Formula; Space group; Functional; Remark; Hole mass (harmonic mean over directions) [m_e]
Rb₄I₃F; #221; WC; doubtful; 7.686
Zr2N2S; P-3m1; mBJ; -; 0.507